Formula  Symmetry  Case  Method  Remark  Result
MgCd₂STe₂  Cm, no. 8  (010)-oriented surface, 8.8 Å thick layer  r2SCAN+D3(BJ)-ATM  -  surface energy 0.41 J/m2
Rb₂LiCrBr₆  P3̄m1, no. 164  -  GGA-PBEsol  -  bulk modulus 12 GPa
Hf2TaNbC4  I4/mmm  neutral N interstitial, 32-atom cell, from the pure elements  mBEEF  doubtful: it includes the strain energy of another functional's geometry  formation energy 3.39 eV
Mg₂NiAu₄  I4/mmm, no. 139  -  r²SCAN  -  density of states within about 0.4 eV of the Fermi level 0.326 states/eV per atom